CaMnAs2O7 (P21/c) was studied in r²SCAN+U, where its electron mass (at 18° from the normal to the bc plane) equals 0.46 m_e, its electron mass (at 18° from c) equals 0.48 m_e and its electron mass (along b) equals 0.51 m_e.
orthorhombic B4RhYb (Pbam) was studied in DFT-r2SCAN, where its electrons per atom (filled shells, Yb 5d) equals 1.9, its band centre from the Fermi level (filled shells, Yb 5d) equals -5.26 eV, its electrons per atom (filled shells, Yb 4f) equals 13.6, its band centre from the Fermi level (filled shells, Yb 4f) equals -0.43 eV, its electrons per atom (filled shells, Rh 4d) equals 7.9 and its band centre from the Fermi level (filled shells, Rh 4d) equals -3.88 eV.
Within DFT-r2SCAN, MgIn2IrO6 (R3) is found to have a hole mass (in the ab plane) of 2.5 m_e and a hole mass (along c) of 4.7 m_e.
monoclinic F2NaO2Os (P2_1/c) was studied in DFT-r2SCAN, where its mean electron mass equals 1.90 electron masses.
orthorhombic Ba4Ga3Ni (Pmm2) was studied in DFT-r2SCAN, where its absorption of a small sphere in water (400 to 700 nm) equals 20 μm²/μm³ and its absorption of a small sphere in water (700 to 1350 nm) equals 7.2 μm²/μm³.
Within r²SCAN+U+rVV10 shifted to the HSE06 gap, CsTi(C2O4)2·5H2O (P21/m) is found to have a refractive index at 589 nm (at 20° from a) of 1.53, a refractive index at 589 nm (at 13° from c) of 1.65 and a refractive index at 589 nm (along b) of 1.87.
Within DFT-r2SCAN, PdAuGa2 (C2/m) is found to have an interband ε2 (3 eV) of 13 and an interband ε2 (5 eV) of 6.7.
Within DFT-r2SCAN, the 119Sn Mössbauer spectrum of CaRh2GaSn (P4/nmm) is found to have an isomer shift against CaSnO3 or SnO2 (Sn) of 1.69 mm/s, a quadrupole splitting (Sn) of 0.62 mm/s, a field gradient Vzz (Sn) of -7.53 ×10²¹ V/m² and a field gradient's asymmetry (Sn) of 0.00.
alpha-Li3N was studied in DFT-r2SCAN, where its field gradient Vzz (N) equals 1.24 ×10²¹ V/m², its field gradient's asymmetry (N) equals 0.00, its quadrupole coupling size (N) equals 0.610 MHz and its highest NQR line (N) equals 0.458 MHz.
hexagonal InSc3 was studied in DFT-r2SCAN, where its field gradient Vzz (Sc) equals -0.79 ×10²¹ V/m², its field gradient's asymmetry (Sc) equals 0.65, its quadrupole coupling size (Sc) equals 4.20 MHz, its highest NQR line (Sc) equals 0.861 MHz, its field gradient Vzz (In) equals 0.68 ×10²¹ V/m² and its field gradient's asymmetry (In) equals 0.00.
Within r²SCAN+U+rVV10, triclinic Cl8CrCu2K (P-1) is found to have a theoretical band gap of 0.92 eV.
Within DFT-r2SCAN, orthorhombic IrSr4Zn3 (Pmm2) (remark: metallic, and in good metals electrons carry most of the heat) is found to have a bulk over shear modulus of 2.12, a longitudinal sound speed of 3.12 km/s, a transverse sound speed of 1.68 km/s, a mean sound speed of 1.87 km/s, a Debye temperature of 180 K and a minimum lattice thermal conductivity of 0.38 W/(m K).